Formula	Space group	Case	Theory	Remark	Smallest silicon–oxygen separation at maximum stress between atoms that were neighbours at zero strain [Å]	Maximum Si–O bond length at peak stress (bonds as defined in the unstrained crystal) [Å]
SiO2 (silicon(IV) oxide)	No. 152	α-quartz phase, sheared on the (01-11) plane in the [-12-1-3] direction, remaining stresses relaxed to zero	DFT-r2SCAN	the indices depend on the axes' setting, which may be turned 180° about c from the usual one	1.6	1.66